We ran RPA@r2SCAN on In$_{3}$HfN$_{4}$ [Pm$\bar{3}$m, #221] and found that its energy of mixing from HfN and InN in the Fm-3m structure is 171.9 meV/atom.